Q: What does HSE06 hybrid DFT give for B on C's site next to interstitial C in 4H-SiC (P63mc) (4H polytype, charge 0, spin 1/2, on the quasi-cubic site of C, about Cs symmetry, nucleus: C with 4 Si at 1.85 to 1.89 Å, 2.8 Å from the atom with the most spin, mean of 2 alike) (remark: this charge is never the stable one)?
A: The isotropic HFCC for ¹³C is 18.8 MHz, the anisotropic ¹³C HFC A_aniso (A∥ = A_iso + 2A_aniso) is 1.81 MHz, the Voronoi spin population of the atom is 0.019 electrons, the s-projected spin magnetization within the atom's PAW sphere is 0.003 electrons and the N_p↑ − N_p↓ in the atom's PAW sphere is 0.008 electrons.

Task: estimate the PBEsol on HSE06 geometries result for the C_O-N_O associate in α-quartz SiO2 (charge 0, spin 1/2, about C1 symmetry, nucleus: C with 1 N at 1.45 Å and 2 Si at 1.86 to 1.87 Å, part of the defect and with the most spin).
Answer: isotropic HFCC for ¹³C 44.3 MHz, anisotropic ¹³C HFC A_aniso (A∥ = A_iso + 2A_aniso) 55.9 MHz and Voronoi spin population of the atom 0.611 electrons

Task: estimate the HSE06 hybrid DFT result for the Mg_C defect in cubic diamond (C) (charge -1, spin 1/2, about C3v symmetry, nucleus: C with 4 C at 1.52 to 1.54 Å, 3.68 Å from the atom with the most spin, mean of 3 alike).
Answer: isotropic HFCC for ¹³C 7.39 MHz, anisotropic ¹³C HFC A_aniso (A∥ = A_iso + 2A_aniso) 1.57 MHz, Voronoi spin population of the atom 0.010 electrons, s-projected spin magnetization within the atom's PAW sphere 0.001 electrons and N_p↑ − N_p↓ in the atom's PAW sphere 0.006 electrons